When ScCoNiAl (space group F-43m) is calculated with r²SCAN, the crystal density is 5.80 g/cm3, the decomposition energy (negative if stable) is -17 meV atom⁻¹, the cohesive energy of the solid is 4.80 eV atom⁻¹ and the D(EF) is 0.37 per eV per atom.